First-principles data

formula	space group	system	functional	remark	result
the aqueous cleavage of the Si-Ge bond of SiH2(GeH3)-GeH3 (a cluster model of SiGe) by OH⁻	-	no further explicit waters, etchant at 1 mol/L, associative path	r2SCAN-D4/SMD//B3LYP-D4	this method missed its lab check; with so few waters the separated reactants lie too high, so the etchant seems too reactive	relative Gibbs energy of the pre-reactive complex (25 °C, separated reactants as zero) 14.2 kJ/mol; relative Gibbs energy of TS1 (Si-O formation, 25 °C, separated reactants taken as zero) 25.1 kJ/mol; Gibbs free energy of the first intermediate (adduct) relative to the separated reactants at 25 °C -24.3 kJ/mol; Gibbs free energy of TS2 (Si–Ge bond cleavage) relative to the separated reactants at 25 °C -19.6 kJ/mol; Gibbs free energy of the second intermediate (bond cleaved, new group on the central atom) relative to the separated reactants at 25 °C -53.3 kJ/mol; free energy of the H-transfer transition state TS3 relative to the isolated reactants at 25 °C -41.1 kJ/mol
one Ru adatom on the Au(111) surface biaxially compressed by 3%	-	-	transition-state theory on r2SCAN+rVV10	not checked against measurements; only a scale, as the barrier is under 3 kT	surface-diffusion hop rate per path, lowest-barrier direction, 250 °C 2.8e+11 s⁻¹; surface-diffusion hop rate per path, lowest-barrier direction, 400 °C 4.6e+11 s⁻¹
surface reaction Rh(CH₂CHCH₂)(CO)₂* → Rh(CH₂CHCH)(CO)₂* + H* over MnP-structured RhSi(011), Si-terminated, axes b < a < c, with a preadsorbed Rh density of 20.2 per nm²	-	1.58 nm² of surface per periodic cell	r2SCAN+rVV10//rev-vdW-DF2	the same calculation in rev-vdW-DF2 missed its lab check on clean surfaces' barriers; the barrier may be too high, as the path starts above the reactants' lowest state; it binds differently on the clean surface	change in apparent activation energy relative to the clean surface, both measured from the gas phase -2.61 eV
cubic Sc2O3	Ia-3	F on O's site next to Zr on Sc's site, in its lowest form at each charge	DFT (r2SCAN)	not checked against measurements	charge-state -1 relaxation volume, Fermi level pinned to the valence band edge 9.8 Å^3; relaxation volume in charge state -1 with the Fermi level at the conduction band minimum 8.5 Å^3
cubic TaC (tantalum(IV) carbide)	Fm3̄m, cubic	free-standing 0.39 nm thick (111) film, 3-layer slab, Ta-terminated on both sides	PBEsol on rescaled r2SCAN geometries	not checked against measurements	energy per atom relative to the bulk crystal at 0 K (excess atoms referenced to Ta metal) 0.843 eV atom⁻¹; surface energy per nominal area at 0 K (excess atoms referenced to Ta metal) 2.37 J/m^2
hydroxylated anatase TiO₂(001) at a terminal OH coverage of 4.7 nm⁻²	-	surface O atom (bonded to Ti, and to Ti of the adsorbate; level with the adsorbate-free surface's top heavy atom; one of 2 alike) beside the adsorbed product of the step (O)2TiCl2* + H2O → (O)2TiCl(OH)* + HCl (earlier: TiCl4 binds at O-H and loses Cl as HCl, then the grafted group loses Cl as HCl to another O-H), at a coverage of 0.78/nm²	HSE06 ΔSCF on r2SCAN+rVV10 geometries	its lab check passed, but had no case like this; the real surface's full reconstruction is left out; the product may have lower forms	O 1s binding energy (referenced to the vacuum level of the adsorbate-free surface, calibrated to one measured line) 536.00 eV; XPS chemical shift of O 1s from the substrate component 0.25 eV
Co(0001) (clean surface)	-	ordered monolayer of the thiol C18H38S (R-SH → RS* + ½ H2, R = octadecyl), packing density 3.81 molecules/nm², 1 per supercell	rev-vdW-DF2	this kind of calculation missed its lab check	z_max(molecules) − z_max(uncoated surface), excluding H atoms 16.8 Å
cubic PtAl₂ (platinum dialuminide)	Fm3̄m, cubic	Ar trapped at a vacancy of Al, Ar coordinated by 4 Pt and 6 Al	DFT (r2SCAN)	rough, from a coarse k-mesh	relaxation volume ΔV_rel 13.8 Å^3
reaction Co(EtCp)2* → Co(cyclo[C(CHCH3)CHCHCHCH])(EtCp)* + H* on Si-terminated CoSi2(111) precovered with 2.7 N(CH3)2 per nm²	-	1.49 nm² of surface per periodic cell	harmonic transition-state theory on rev-vdW-DF2	this method missed its lab check on clean surfaces' barriers; may be too fast, as any rise to the separated fragments isn't counted	log10 of the rate constant of the forward reaction in s⁻¹ at 200 °C 2.0; log10 of the rate constant of the forward reaction in s⁻¹ at 300 °C 3.9; log10 of the rate constant of the forward reaction in s⁻¹ at 400 °C 5.3; log10 of the reactive sticking probability at 300 °C, assuming no blocking by the layer -3.5
free monolayer of h-BN	-	one impact of a neutral 5 eV H atom, incident along the normal, aimed at a point 0.1 Å from the highest B atom, on a line that passes 0.10 Å from B at the top and 1.38 Å from N at the top, slab at 0 K, at the moment of the greatest force on the projectile	PBEsol on r2SCAN geometries	not checked against measurements; one trajectory, not a mean	potential energy relative to the slab at rest and the projectile at infinity 4.53 eV
Si–Ge scission in SiGe by F⁻(aq) with NH₄⁺(aq) (cluster model: SiH(GeH₃)₂-GeH₃)	-	extra explicit H2O: 3, etchant: 1 mol/L, preassociated, mechanism: associative	ωB97M-V/SMD//B3LYP-D4	this method missed its lab check; no saddle was found, so a constrained structure stands in for it	electronic energy of the first transition state (Si-F bond formation) relative to the separated reactants -5.8 kJ/mol; electronic energy change from the isolated reactants to transition state 2 (Si-Ge bond dissociation) 31.1 kJ/mol
hexagonal MoC (molybdenum monocarbide)	P6̄m2, hexagonal	Sn interstitial defect	optB86b-vdW on r2SCAN geometries	not checked against measurements; it pushes an atom of C off its site	E_sol(Sn) vs. bulk Sn 11.30 eV